We ran HSE06 on an oxygen divacancy (Va_{O}–Va_{O}) in alpha-aluminium oxide (charge +1, spin 1/2, about Ci symmetry, nucleus: Al with 5 O at 1.80 to 1.97 Å, 2.92 Å from the atom with the most spin, mean of 2 alike) (remark: the isotropic part lacks core polarization) and found that its ²⁷Al Fermi contact coupling A_iso is 26.8 MHz and its axial hyperfine coupling constant b of ²⁷Al with A∥ = a + 2b is 4.80 MHz.
When C on Al's site in wurtzite AlN in P63mc (charge +2, spin 1/2, about Cs symmetry, nucleus: Al with 4 N at 1.86 to 1.88 Å, 1.88 Å from the atom with the most spin, mean of 2 alike) is calculated with PBEsol on HSE06 geometries (remark: the isotropic part lacks core polarization), the ²⁷Al Fermi contact coupling A_iso is -25.2 MHz and the axial hyperfine coupling constant b of ²⁷Al with A∥ = a + 2b is 0.96 MHz.